Simulation summary

HSE06 hybrid DFT predicts that an O atom (bonded to 4 Hf at 2.08 to 2.20 Å; 2.7 Å from the defect's centre; 5.2 Å into the monoclinic HfO2 from the interface) at an O vacancy (charge -2; 5.9 Å into the monoclinic HfO2 from the interface) in a stack of monoclinic HfO2(001) on amorphous SiO2 (remark: one small model of the interface) has a ground-state IAO charge of O of -0.71 e.
HSE06 hybrid DFT gives an O atom (bonded to 1 H at 0.97 Å and 3 Ga at 1.92 to 2.21 Å; bonded to the added H; 5.8 Å into the β-Ga2O3 from the interface) at an O vacancy with added 2 H (charge +2; 2.4 Å into the β-Ga2O3 from the interface) in a stack of a-Al2O3 on (-201)-oriented β-Ga2O3 (remark: one small model of the interface; the glass has partly ordered) a ground-state IAO charge of O of -0.66 e.
HSE06 hybrid DFT predicts that an O atom (bonded to 1 Zn at 1.96 Å and 2 In at 2.09 to 2.11 Å; 1.5 Å from the defect's centre; 2.3 Å into the amorphous InGaZnO4 from the interface) at a Ga vacancy with added H (charge -2; 3.0 Å into the amorphous InGaZnO4 from the interface) in a stack of amorphous SiO2 on amorphous InGaZnO4 (remark: one small model of the interface; includes a wider rearrangement of the stack) has a ground-state IAO charge of O of -0.95 e.